Calculated properties

With PET-OMat-S (machine-learned potential), we obtain for Sn₅SeTe₄ (space group C2/m, #12) a formation energy per atom of -0.32 eV per atom. With PBEsol, we obtain for ScLaBiFeO₆ (space group R3, #146) (+2.4% (0001) biaxial strain, out-of-plane dimension fixed) (remark: doubtful) a hole effective mass (harmonic mean over directions) of 5.804 m0. With PBE, we obtain for SnGeSi₂O₈ (space group Cmmm, #65) (-1.6% isotropic strain within the (001) plane) a mean atomic volume of 9.4 Å3/atom. Calculations on WMoC₂ (space group Pmm2, #25) (uniaxial [010] strain of -0.8%) with PW91 yield a DOS near EF (about ±0.2 eV) of 0.188 states/eV per atom and a Fermi-surface average of vF of 5.020 10⁵ m/s. With rev-vdW-DF2, we obtain for W₄PI (space group P4mm, #99) a DOS near EF (about ±0.2 eV) of 0.679 states/eV per atom. Calculations on CaAl₂ZrO₆ (space group P4/mmm, #123) (lattice parameters set to SrAl₂ZrO₆ values) with SCAN yield a theoretical band gap of 2.10 eV. With PBEsol, we obtain for Ni₈GeSi₃ (space group Imm2, #44) a unit-cell parameter a of 3.895 Å, a unit-cell parameter b of 9.881 Å, a c lattice constant of 6.754 Å, a calculated density of 8.004 g/cm3, an average nearest-neighbor distance ⟨dNN⟩ of 2.312 Å and a minimum distance from Ni to its nearest neighbors of 2.220 Å. With PBEsol, we obtain for Ag3As (space group P63cm) (+4.5% biaxial strain in the (0001) plane) a unit-cell parameter a of 8.106 Å, a c lattice constant of 7.838 Å, a calculated density of 8.902 g/cm3, an average nearest-neighbor distance ⟨dNN⟩ of 2.652 Å, a minimum distance from As to its nearest neighbors of 2.600 Å and a longest center-to-vertex distance in the As coordination polyhedron of 3.439 Å. Calculations on CdSiNSb (space group P3m1, #156) (0.5 GPa) with PBE0 yield a theoretical band gap of 0.85 eV. Calculations on GaAl3As4 (space group R3m) with LDA yield a theoretical direct gap Eg,dir of 1.187 eV. Experiment gives Ga0.25Al0.75As (alloy, F-43m) a smallest direct gap of 2.42 eV (300 K, Schottky barrier photoresponse). Calculations on WMoS₄ (space group P6̄m2, #187) with rev-vdW-DF2 yield a unit-cell parameter a of 3.169 Å, a c lattice constant of 12.37 Å, a calculated density of 6.300 g/cm3 and an average nearest-neighbor distance ⟨dNN⟩ of 2.413 Å. Calculations on LiY₂ZnIn₂ (space group P6̄m2, #187) with PBE yield a formation energy per atom of -0.40 eV per atom.